Simulation summary

formula & symmetry & case & theory & calculated gap between filled and empty levels [eV] \\
\hline
Ga7PAs2Sb4 & Imm2 & neutral Sb vacancy (site 1 of 4), 28-atom cell & TASK & 0.000 \\